With GGA-PBEsol, we obtain for rock-salt LaSb [Fm-3m] a unit cell dimension a of 6.452 Å, a density of 6.447 g/cm3, an average nearest-neighbor distance of 3.226 Å and a shortest interatomic distance of 3.226 Å. Experimentally, it has a = 6.47 Å (rock-salt).
Calculations on the Bi(Ta) defect in monoclinic TaTe4 [C2/c] (1 in every 6 substituted) with GGA-PBE yield a unit cell dimension a of 9.392 Å, a unit-cell edge length b of 9.426 Å, a lattice parameter c of 7.164 Å, an average nearest-neighbor distance at the 8-coordinate dopant site of 3.172 Å and a ΔV/V (per-atom volumes) of 3.843 %.